At the r2SCAN meta-GGA level, Co3Pb5Ge (C2/m) shows a theoretical density of 10.46 g cm⁻³, an energy above the convex hull of competing phases of 289 meV/atom, an E_coh per atom of 3.31 eV per atom and a total DOS at the Fermi energy of 0.24 per eV per atom. According to r2SCAN meta-GGA, lautite (CuAsS) has a theoretical density of 4.91 g cm⁻³, an energy above the convex hull of competing phases of -13 meV/atom, an E_coh per atom of 3.47 eV per atom and a total DOS at the Fermi energy of 0.02 per eV per atom. In the lab, CuAsS (lautite, Pna21) shows a density of 4.9 g/cm³ (measured). According to r2SCAN meta-GGA, Fe17Ni12 (I-43m) has a theoretical density of 8.23 g cm⁻³, an energy above the convex hull of competing phases of 78 meV/atom, an E_coh per atom of 4.67 eV per atom and a total DOS at the Fermi energy of 0.72 per eV per atom. At the optB88-vdW level, TaSeS (P3m1) shows a theoretical density of 7.68 g cm⁻³, an energy above the convex hull of competing phases of 23 meV/atom and a total DOS at the Fermi energy of 0.57 per eV per atom. According to r2SCAN meta-GGA, tetragonal Hf4CN (I41md, no. 109) (no spin) has a theoretical density of 12.95 g cm⁻³, an E_coh per atom of 7.35 eV per atom and a total DOS at the Fermi energy of 0.424 per eV per atom. At the r2SCAN+rVV10 level, monoclinic Ag2In2SeS3 (C2, no. 5) shows a theoretical density of 5.15 g cm⁻³, an energy above the convex hull of competing phases of 7 meV/atom and an E_coh per atom of 3.48 eV per atom. At the r2SCAN meta-GGA level, rhombohedral Ca4Ag3Sn intermetallic (R-3m, no. 166) shows a theoretical density of 4.85 g cm⁻³, an energy above the convex hull of competing phases of 34 meV/atom, an E_coh per atom of 2.96 eV per atom and a total DOS at the Fermi energy of 0.44 per eV per atom. According to r2SCAN meta-GGA, orthorhombic CoNiSi (cobalt nickel silicide) (Pnma, no. 62) has a theoretical density of 7.58 g cm⁻³, an energy above the convex hull of competing phases of 6 meV/atom, an E_coh per atom of 5.10 eV per atom and a total DOS at the Fermi energy of 0.53 per eV per atom. According to r2SCAN+rVV10, orthorhombic BiSbS3 (Pnma, no. 62) has a theoretical density of 5.71 g cm⁻³, an energy above the convex hull of competing phases of 1 meV/atom and an E_coh per atom of 3.28 eV per atom. According to r2SCAN meta-GGA, rhombohedral CsNbF6 (cesium niobium fluoride) (R-3, no. 148) has a theoretical density of 3.89 g cm⁻³ and an E_coh per atom of 4.98 eV per atom. At the r2SCANh level, K3In2Te4 (Pnnm) shows a theoretical density of 4.05 g cm⁻³ and an energy above the convex hull of competing phases of 57 meV/atom. At the r2SCAN meta-GGA level, tetragonal Pt3Ga intermetallic (P4/mbm, no. 127) shows a theoretical density of 18.17 g cm⁻³, an energy above the convex hull of competing phases of -39 meV/atom, an E_coh per atom of 5.43 eV per atom and a total DOS at the Fermi energy of 0.54 per eV per atom.